Calculated properties

Al4GaAg3Sr2 (No. 115) by PET-MAD-S 1.6 (machine-learned potential) → bulk elastic modulus 59 GPa
Sn2Ca6O (No. 164) by DFT-PBEsol → bulk elastic modulus 41 GPa
BiSnCuAu (No. 156), (11-20) surface, 4.4 Å thick film by DFT-r2SCAN → workfunction 4.40 eV
Pt2Cu (Pnma), (001) surface, 12.2 Å film by DFT-PBEsol → computed electronic band gap 0.00 eV
CaMg5Y4 (P4/mmm), (110) surface, 10.7 Å film by DFT-PBEsol → workfunction 3.53 eV
AlCuIrHf (No. 216), (110) surface, 11.0 Å thick film by r2SCAN+SOC → workfunction 4.20 eV
CdHg3S2TeSe (Amm2) by DFT-r2SCAN → cell volume per atom 29.1 Å³ per atom
Sc2TiNi9 (P4/mmm), neutral B interstitial, 48-atom cell by r2SCAN+rVV10 → N(E) within ~0.4 eV of E_F 0.711 states/eV per atom
Mo9PtNiCu (P4mm), W substituting for Mo (next to 8 Mo and 4 Ni), 1 in 36 by DFT-PBEsol → substitution energy E_sub 0.09 eV
MgAlGaSe2Te2 (C2) by mTASK → electron band mass 0.52 m_e
Zn4BeS3Te2 (No. 160), Ag on the Zn site (site 3 of 4), dopant: Ag, 25% by r2SCANh (remark: doubtful) → computed widest DOS gap near the Fermi level E_F 0.844 eV
PtY4Se2S (No. 10) by rev-vdW-DF2 → N(E) within ~0.4 eV of E_F 0.564 states/eV per atom
Sn3TaS6Se2 (No. 6), free-standing 2D crystal, number of layers: 1 by HISS → N(E) within ~0.2 eV of E_F 0.118 states/eV per atom
Cu2AgI4 (No. 111), neutral missing I atom, 28-atom supercell, referenced to the pure elements by DFT-r2SCAN → formation enthalpy 1.16 eV
Pt5Ni4 (I4/mmm), (110) surface, 22.7 Å film by DFT-r2SCAN → mean NN distance 2.611 Å, height difference between the highest and lowest nuclei in the film 20.83 Å, separation of the closest pair of atoms 2.534 Å
Ti3Mo2, (0001) film, about 9 Å thick ({111} on the underlying cubic axes), with Mn for the outermost Ti by DFT (LDA) → N(E) within ~0.2 eV of E_F 0.931 states/eV per atom
V3Al2C (P4132), Pb substituting for Al, 1 in 8 by revTPSS → N(E) within ~0.4 eV of E_F 0.568 states/eV per atom
germanium(IV) sulfide (No. 137), Pb on the Ge site, 1-in-18 replacement by B3LYP → computed widest DOS gap near the Fermi level E_F 2.264 eV, computed energy of the lowest unoccupied state relative to the highest occupied state 2.264 eV [measured: undoped GeS2 (phase not stated): band gap = 3.4 eV]
MgPdGa (Pnma), (100) surface, 5.8 Å film by HSEsol (remark: doubtful: it includes the strain energy of another functional's geometry) → specific surface energy 1.21 J m⁻²
NbBi2NaO6 (No. 14) by MACE-MPA-0 (machine-learned potential) → ΔH_f -1.96 eV per atom
MgSnO2 (Ama2) by r2SCAN-L → computed electronic band gap 2.41 eV
KLiZnTe2 (C2/m), (100) surface, 12.0 Å film by SevenNet-0 (machine-learned potential) → specific surface energy 0.23 J m⁻²
CuHf6Te2, (10-10) thin film, ca. 13 Å thick, in the ordered crystal's own setting, outermost Hf sites occupied by Zr by DFT-r2SCAN → spin polarization around the Fermi energy 17.32 %, largest atomic spin magnetic moment 0.646 Bohr magnetons
InCuAg2S4 (No. 82), (100) surface, 8.4 Å thick film by DFT-r2SCAN → specific surface energy 0.43 J m⁻²